Simulation summary

formula & case & functional & remark & apsis of the collision at 1 eV [Å] & apsis of the collision at 3 eV [Å] & apsis of the collision at 10 eV [Å] & apsis of the collision at 30 eV [Å] & apsis of the collision at 100 eV [Å] & apsis of the collision at 300 eV [Å] \\
\hline
an isolated pair of neutral He and S atoms & lowest electronic state found, head-on collision, by centre-of-mass energy & scalar-relativistic ωB97M-V & not checked against measurements & 1.834 & 1.187 & 0.926 & 0.729 & 0.523 & 0.3394 \\